- rock-salt LaP in Fm-3m, +2.4% biaxial strain in the (001) plane: r2SCAN energy relative to the unstrained cell 16.97 meV/atom, mean in-plane stress, positive in tension 3.883 GPa
- Sc2GaN3 (scandium gallium nitride) in P-3m1, (0001) in-plane biaxial strain of +0.5%: PBEsol energy relative to the unstrained cell 0.697 meV/atom, mean in-plane stress, positive in tension 2.415 GPa
- Al4SnO8 (aluminum tin oxide) in C2/m, (001) in-plane biaxial strain of -0.75%: SevenNet-0 (machine-learned potential) energy relative to the unstrained cell 1.235 meV/atom, mean in-plane stress, positive in tension -2.426 GPa
- InI, sheet, +1% uniaxial strain in its plane, at right angles to a shortest lattice vector: PET-OMAD-S (machine-learned potential) energy relative to the unstrained cell 0.094 meV/atom, uniaxial stress, positive in tension 0.052 N/m